Computed values

1. BiSbSeTe2 [R-3m], 2D sheet, layer count 3: rVV10 (remark: doubtful: the gap is so narrow that the bands may be inverted) directional harmonic mean hole mass ⟨1/mh*⟩⁻¹ 0.299 m₀
2. LiKTe [P4/nmm]: r2SCAN (remark: doubtful) directional harmonic mean hole mass ⟨1/mh*⟩⁻¹ 0.704 m₀
3. Zr8Pd5Pt3Sn2Ge2Si4 [Cm]: HSE06 directional harmonic mean hole mass ⟨1/mh*⟩⁻¹ 0.464 m₀, energy relative to the composition-weighted average of Zr4Pt4SnGeSi2 and Zr4Pd4SnGeSi2 in their Pm forms -0.845 meV atom⁻¹
4. TlLa2NaSe2S2 [P2/m]: WC directional harmonic mean hole mass ⟨1/mh*⟩⁻¹ 0.330 m₀, Hill shear modulus 22.44 GPa, isotropic Young's modulus in the Voigt–Reuss–Hill (VRH) scheme 57.03 GPa, Poisson's ratio from the Hill-averaged bulk and shear moduli 0.271, longitudinal sound speed in the polycrystalline material 3.689 km s⁻¹, S-wave velocity of the polycrystalline material 2.068 km s⁻¹